Calculated properties

We ran DFT (PBE) on a sheet of HfSTe (remark: doubtful) and found that its conduction band minimum below the vacuum level is 4.64 eV.